[r²SCAN+DMFT at 600 K with a fixed double counting, paramagnetic] rhombohedral Ba₂NiZn (R3m), double counting: fixed, bands: r2scan, kelvin: 600: paramagnet's gap by DMFT = 0.0 eV, mass enhancement by DMFT = 1.00, paramagnet's largest lasting local moment along one axis by DMFT = 0.00 μB
[HSE06] orthorhombic CoO₆Y₃ (Cmc2₁): theoretical least direct gap = 3.33 eV
[r²SCAN] Ruddlesden–Popper O₇Sr₃Zr₂ (Cmc2₁): bulk modulus = 138 GPa
[r²SCAN] Ti3Mn (Fm-3m): volume = 16.5 Å³/atom
[r²SCAN+U] rhombohedral Ba₃NiO₄ (R3̄): density = 5.99 g/cm³, energy above competing phases = 30 meV/atom
[r²SCAN] (112) tetragonal F₆KRb₂Sc surface: surface energy = 0.38 J/m2
[HSE06] CuZn2AlTe4 (I-42m): theoretical band gap = 2.19 eV
[r²SCAN+U] triclinic CuO₈W₂Zn (P1̄): shear modulus = 56 GPa, Young's modulus = 149 GPa